First-principles data

WMoS2Se2 (P-6m2), -1.5% biaxial strain in the (0001) plane | PBE+D3(BJ) | strain energy: 7.206 meV atom⁻¹ | average in-plane stress (σ$_{xx}$ + σ$_{yy}$)/2 (tensile > 0): -4.127 GPa
ordered Ga$_{0.5}$Al$_{0.5}$N (Cm) | DFT (PBEsol) | E$_{f}$: -1.1 eV atom⁻¹